First-principles data

- InZn3Ca (Cmme): r2SCAN (remark: metallic, and in good metals electrons carry most of the heat) compressional wave velocity 4.04 km s⁻¹, transverse sound velocity 2.10 km s⁻¹, average elastic wave velocity vm 2.35 km s⁻¹, Debye temperature TD 256 K, amorphous limit of the lattice thermal conductivity 0.61 W/(m K)
- CoVP (Pnma): r2SCAN compressional wave velocity 7.70 km s⁻¹, transverse sound velocity 4.59 km s⁻¹, average elastic wave velocity vm 5.08 km s⁻¹, Debye temperature TD 672 K, amorphous limit of the lattice thermal conductivity 1.9 W/(m K)